Formula & Symmetry & Case & experiment & Theory & Remark & Formation energy per atom [eV per atom] \\
\hline
MnNiAlSn & F-43m & - & - & GGA-PBEsol & doubtful: it includes the strain energy of another functional's geometry & 0.15 \\
ZrNbCN & R3m & - & - & GGA-PBE & doubtful: it includes the strain energy of another functional's geometry & -1.11 \\
Li4Au2GePb & R3m & - & - & GGA-PBEsol & - & -0.44 \\
TiTaRu2 & P4/mmm & - & - & GGA-PBE & - & -0.56 \\
ordered Cd0.5Zn0.5S & P-4m2 & - & - & PET-OMat-S+D3(BJ) (machine-learned potential) & - & -0.76 \\
ZrNbN2 & P3m1 & - & - & GGA-PBE & - & -1.38 \\
Hf3NbO8 & Pm-3m & - & - & r²SCAN & - & -3.51 \\
Fe3Co3Ni2 & Pmmm & - & - & vdW-DF-cx & doubtful: it includes the strain energy of another functional's geometry & -0.01 \\
Nb2Cr2Ni2C & I-4m2 & - & - & GGA-PBE & - & -0.09 \\
CdPb3SeTe3 & P4/mmm & - & - & LDA & doubtful: it includes the strain energy of another functional's geometry & -0.32 \\
ordered Sn0.5Ge0.5S & Cm & - & - & MACE-MPA-0 (machine-learned potential) & - & -0.30 \\
LiSbF2Br2 & Pmn21 & - & - & PBE+D3(BJ) & - & -1.80 \\
HfPdS4 & P2/m & - & - & r2SCAN+rVV10 & - & -1.03 \\
K2Ca2AsSb & P4mm & - & - & MACE-MPA-0 (machine-learned potential) & - & -0.83 \\
Ga3AlO6 & R32 & R32 order with 38% unlike pairs & - & revPBE & doubtful: it includes the strain energy of another functional's geometry & -1.91 \\
C3Si & P3m1 & - & - & LAK & - & 0.44 \\
TiSiO4 & Cc & - & - & GGA-PBE & - & -2.90 \\
ordered CuTe0.5Se0.5 & P-6m2 & - & - & GGA-PBEsol & - & -0.02 \\
α-Ga2O3 & R-3c & - & Ga2O3 (β, monoclinic, C2/m): formation enthalpy -1089.1 kJ/mol & WC & doubtful: the pseudopotential, basis or grid may have caused an error & -1.94 \\
YSc2N3 & P-3m1 & - & - & r2SCAN+rVV10 & - & -2.15 \\
Ni3Si5Bi & P3m1 & - & - & GGA-PBEsol & - & -0.32 \\
InGa2AlS6 & R3 & - & - & GGA-PBEsol & - & -0.70 \\
V7WCN5 & Amm2 & - & - & GGA-PBE & doubtful & -0.77 \\
α-PbSnF4 & - & - & - & r²SCAN & doubtful: it includes the strain energy of another functional's geometry & -2.47 \\
DyCr2BP & Cmcm & - & - & GGA-PBE & - & -0.51 \\
ReSSe & P63mc & - & - & PET-OMat-S (machine-learned potential) & doubtful: it includes the strain energy of another functional's geometry & -0.17 \\
ordered ZnS0.2Se0.8 & I-4m2 & - & - & WC & - & -0.62 \\
TmGd2Ru & Pnma & - & - & PBE+U & - & -0.25 \\
InBSb2 & R3m & - & - & GGA-PBE & - & 0.43 \\
Nd3Co3Ga & Cmcm & - & - & GGA-PBE & - & -0.22 \\
Mo2STe3 & P3m1 & - & - & rev-vdW-DF2 & - & -0.40 \\
Co3NiSi2 & Amm2 & - & - & GGA-PBE & doubtful: it includes the strain energy of another functional's geometry & -0.29 \\